DFT results

Compound	Space group	Case	Functional	Remark	Result
rhombohedral InBNP	R3m, #160	5 GPa	PET-OMAD-S (machine-learned potential)	without LO-TO splitting	maximum zone-center phonon frequency (no LO-TO splitting) 951 cm^-1
SnGeO4	Pmmm	+1.5% uniaxial strain along [100]	HSE06	-	longest Sn bond length in the first coordination shell 2.054 Å; average strain perpendicular to the loading direction -0.540 %
tetragonal ordered CdSe0.2Te0.8	I-4, #82	-	PET-OMAD-S (machine-learned potential)	-	incompressibility 42 GPa
monoclinic Rb2TeBr4I2	C2/m, #12	-	MACE-MPA-0 (machine-learned potential)	-	formation enthalpy -1.14 eV/atom
tetragonal calcium hafnium nitride (CaHfN2)	I41/amd, #141	-	PBEsol	-	lowest zone-centre optic mode frequency (negative when imaginary) -181.4 cm^-1
orthorhombic Zn2CdS2Se	C222, #21	under biaxial strain of +1.5% in the (001) plane	HISS	-	calculated band gap 2.33 eV
hexagonal ordered Rb2NaAs0.5P0.5	P-6m2, #187	-	PET-OMat-S+D3(BJ) (machine-learned potential)	-	formation enthalpy -0.31 eV/atom
orthorhombic Ga3P2As	Pmn21, #31	lattice parameters set to Al3P2As values	SOGGA11-X	-	calculated smallest direct gap 3.746 eV